1. Ca2Ir3As (space group R-3m, no. 166): DFT (PBEsol) (remark: without LO-TO splitting) highest phonon wavenumber at q = 0 (without LO–TO splitting) 257 cm⁻¹
2. Lu2YBiO6 (space group R3, no. 146): DFT (PBEsol) formation energy from the elements -2.99 eV per atom